Ge2Si (space group C2), aluminum-on-silicon substitution (Al_Si) (next to 2 Ge and 2 Si), 1 out of 16 / HSE06 / computed largest energy gap near the Fermi level: 1.222 eV / computed gap between the highest occupied and lowest unoccupied levels: 0.000 eV